- In1 Li2 S3 Se1 Y1 (Pm): AM05 volume 19.9 Å³ per atom